Simulation summary

## Tl2MoO2F4 (space group #40)
r²SCAN results
calculated least direct gap: 3.44 eV
calculated band gap with spin-orbit coupling: 3.35 eV

## KSeO3F (space group #164)
HSE results
calculated least direct gap: 5.68 eV
calculated band gap with spin-orbit coupling: 5.68 eV

## FrTaN2 (space group #122)
HSE results
calculated least direct gap: 3.13 eV
calculated band gap with spin-orbit coupling: 3.06 eV
calculated least direct gap with spin-orbit coupling: 3.06 eV

## C14H14B2CuN2O8S4 (space group #2)
HSE results
calculated least direct gap: 2.16 eV

## GaGeTe (space group R-3m)
GW (G₀W₀@r2SCAN) results
calculated least direct gap: 1.11 eV
quasiparticle weight at valence top: 0.77
quasiparticle weight at conduction bottom: 0.77
calculated band gap with spin-orbit coupling: 1.04 eV
calculated least direct gap with spin-orbit coupling: 1.04 eV

## Sr2ZnWO6 (space group P21/c)
GW (G₀W₀@r2SCAN) results
calculated least direct gap: 5.18 eV
quasiparticle weight at valence top: 0.77
quasiparticle weight at conduction bottom: 0.80
calculated band gap with spin-orbit coupling: 4.97 eV
calculated least direct gap with spin-orbit coupling: 5.00 eV

## RhGeTe3 (space group R-3)
HSE results
calculated least direct gap: 1.23 eV
calculated band gap with spin-orbit coupling: 0.36 eV
calculated least direct gap with spin-orbit coupling: 1.12 eV

## Na2TbWO4(PO4) (space group #73)
HSE results
remark: 4f levels left out
calculated least direct gap: 6.48 eV
calculated band gap with spin-orbit coupling: 6.41 eV
calculated least direct gap with spin-orbit coupling: 6.43 eV

## C26H18Br2Cl2CuN4O6S2 (space group #2)
HSE results
calculated least direct gap: 2.95 eV

## C22H16Ag4N14O12 (space group P-1)
HSE results
calculated least direct gap: 3.78 eV
calculated band gap with spin-orbit coupling: 3.76 eV

## Sr3SnS4 (space group #25)
HSE results
calculated least direct gap: 1.15 eV
calculated band gap with spin-orbit coupling: 1.10 eV
calculated least direct gap with spin-orbit coupling: 1.11 eV

## KNaCuF6 (space group #149)
r²SCAN results
calculated least direct gap: 0.42 eV

## AgScS2 (space group #160)
HSE results
calculated least direct gap: 3.11 eV
calculated band gap with spin-orbit coupling: 2.39 eV

## Fr3CrF7 (space group Pbam)
r2SCAN+U results
calculated least direct gap: 0.92 eV
calculated band gap with spin-orbit coupling: 0.86 eV

## Pu2Br3F (space group #12)
r2SCAN+U results
calculated least direct gap: 0.38 eV
calculated band gap with spin-orbit coupling: 0.00 eV

## Pa3TeBr7 (space group #156)
HSE results
calculated least direct gap: 0.66 eV

## KVOF3 (space group #62)
HSE results
calculated least direct gap: 4.37 eV

## Pd2OCl2 (space group I41/amd)
HSE results
calculated least direct gap: 2.73 eV
calculated band gap with spin-orbit coupling: 2.49 eV

## Na6BeO4 (space group #186)
HSE results
calculated least direct gap: 3.65 eV
calculated band gap with spin-orbit coupling: 3.64 eV

## CdBe4Te5 (space group #119)
GW (G₀W₀@r2SCAN) results
calculated least direct gap: 2.92 eV
quasiparticle weight at valence top: 0.80
quasiparticle weight at conduction bottom: 0.81
calculated band gap with spin-orbit coupling: 2.67 eV
calculated least direct gap with spin-orbit coupling: 2.67 eV

## WP5O15 (space group #11)
HSE results
calculated least direct gap: 2.21 eV

## LiGaSi2O6 (space group #15)
HSE results
calculated least direct gap: 6.67 eV
calculated band gap with spin-orbit coupling: 6.53 eV

## Mg2V3O8 (space group #12)
HSE results
calculated least direct gap: 2.45 eV

## TlHgO (space group #12)
HSE results
calculated least direct gap: 1.65 eV
calculated band gap with spin-orbit coupling: 0.94 eV
calculated least direct gap with spin-orbit coupling: 1.62 eV